Simulation summary

Compound & Space group & Case & Theory & Remark & Result \\
\hline
Cu adatom on Cu(100) & - & - & transition-state theory on RPBE with r2SCAN+rVV10's prefactor & the same calculation in r2SCAN+rVV10 missed its lab check on barriers & rate constant k$_{hop}$(25 °C) per path, easiest direction 7600 s⁻¹; rate constant k$_{hop}$(100 °C) per path, easiest direction 420000 s⁻¹; rate constant k$_{hop}$(250 °C) per path, easiest direction 4.1e+07 s⁻¹; rate constant k$_{hop}$(400 °C) per path, easiest direction 5.2e+08 s⁻¹ \\
BH$_{2}$Cl* → BH$_{2}$* + Cl* on Rh(111) & - & - & optB88-vdW//rev-vdW-DF2 & the same calculation in rev-vdW-DF2 missed its lab check & forward activation barrier from the adsorbed reactant 0.40 eV; energy of the activated complex relative to the reactant in the gas phase -1.68 eV \\
monoclinic ZrO2 & P21/c & Pb on Zr's site, charge 0, atom: Zr with 7 O at 2.05 to 2.28 Å, 3.5 Å from the defect & HSE06 ΔSCF on r2SCAN geometries & such values missed their lab check, which had only other elements & Zr 3d core-electron binding energy shift (ΔCEBE) relative to the pristine lattice -0.08 eV \\
3-layer stack of BN in Ab Bc Ca stacking & - & sites labeled bottom to top, uppercase for anions, external vertical field D/ε0, upward taken as positive, frozen geometry, potential in the vacuum above minus that below, external linear potential removed & HSE06 on r2SCAN+rVV10 geometries & not checked against measurements & Δφ (D/ε$_{0}$ = -2 V/nm) -983.9 mV; Δφ (D/ε$_{0}$ = 0 V/nm) 225.5 mV; Δφ (D/ε$_{0}$ = 2 V/nm) 1436.3 mV \\
gaseous VO(NH2)2 & - & name: diamidooxovanadium & ωB97M-V without VV10//ωB97X-D3(BJ) & - & permanent dipole moment 3.18 D \\
gaseous Ru(CO)4(NCMe) & - & name: (acetonitrile)tetracarbonylruthenium & ωB97X-D3(BJ) & - & length of the shortest bond between central Ru and ligand C 1.880 Å; maximum centre-to-ligand Ru–C distance 1.948 Å; r(Ru-N) 2.095 Å; min ∠C-Ru-C 91 degrees; maximum bond angle θ(C-Ru-C) 120 degrees; minimum bond angle θ(C–Ru–N) 89 degrees \\
Ni(CH$_{2}$CHCH$_{2}$)(CH$_{2}$CHCH) dissociation into Ni(CH$_{2}$CHCH$_{2}$) and CH$_{2}$CHCH on the Ni-terminated (100) surface of δ-Ni$_{2}$Si (lattice axes b < a < c) & - & - & harmonic transition-state theory on rev-vdW-DF2 & this method missed its lab check on barriers; the saddle has no imaginary mode on a rigid slab & base-10 logarithm of the forward reaction rate constant in s⁻¹ at 200 °C 8.1; base-10 logarithm of the forward reaction rate constant in s⁻¹ at 300 °C 8.9; base-10 logarithm of the forward reaction rate constant in s⁻¹ at 400 °C 9.5; common logarithm of the rate constant of the back reaction in s⁻¹ per site, at 300 °C and unit coverages 9.3 \\
antipolar o-ZrO$_{2}$ (Pbca) with 3.12% Ba cation substitution compensated by 1.56% vacancies on the O sublattice & - & ε$_{xx}$ = ε$_{yy}$ = -2% referred to the polar phase's (001) plane, this phase's own lowest-energy orientation, one SQS realization, Zr$_{31}$BaO$_{63}$ & r2SCAN+rVV10 & - & effective CN of Ba 7.1; average first-shell bond length of Ba 2.621 Å; effective CN of Zr 6.7; average first-shell bond length of Zr 2.145 Å; effective CN of O 3.3; average first-shell bond length of O 2.144 Å \\
OH-terminated amorphous Al$_{2}$O$_{3}$ (7.2 OH nm⁻²) & - & reaction C2H5S* + H2 → EtSH + H* at a full inhibitor layer of ethanethiol (bound by EtSH + OH* → C2H5S* + H2O; 4.5 per nm²), 1.11 nm² supercell, gas pressure 10 Pa & transition-state theory on optB88-vdW//r2SCAN+rVV10 & r2SCAN+rVV10 missed its lab check on layers' densities and losses; one patch of a glass that a learned potential made; the slab has a lower form & Arrhenius activation energy for product desorption into the gas phase at 250 °C 0.72 eV; log10(k$_{des}$/s⁻¹) of the gaseous product at 250 °C 9.7 \\
CF$_{3}$ adsorbed on a bare NiSi(010) slab, Pnma convention with the shortest lattice constant along b & - & coverage 0.89 per nm², reacted: split into CF2 (on Si) and F (on Si), 1 C-F bond opened & r2SCAN+rVV10 & not checked against measurements; the thin slab distorts; the surface is metastable, as it has a lower form; other products may be lower & energy of reactive adsorption from the gas phase, negative for exothermic adsorption -4.06 eV \\
SiO2 on the polar faces of 4H-SiC & - & added C atom (bonded to 4 C at 1.66 to 1.67 Å; 6.4 Å into the 4H-SiC from the interface at the C face (000-1) of 4H-SiC) at C on Si's site (charge 0; 6.4 Å into the 4H-SiC from the interface at the C face (000-1) of 4H-SiC) in a stack & PBEsol ΔSCF on HSE06 geometries & atoms' shifts narrowly missed their lab check; one small model of the interface & C 1s binding energy shift with respect to the average in the interior of defect-free 4H-SiC 3.23 eV; C 1s initial-state shift with respect to the average binding energy in the interior of the 4H-SiC without the defect 3.31 eV; C 1s CLS, final-state part (ref. mean line inside defect-free 4H-SiC) -0.08 eV \\
2H-WSe2 & P63/mmc & Bi on Se's site, in the growth that favours it most, with chemical potentials relative to the elements of 0 eV for Bi and -0.92 eV for Se & r2SCAN+rVV10 with HSE06 band edges & not checked against measurements & formation energy (charge 0, Fermi level at VBM) 1.79 eV; formation energy (charge -1, Fermi level at VBM) 2.11 eV; defect formation energy at mid-gap 1.36 eV \\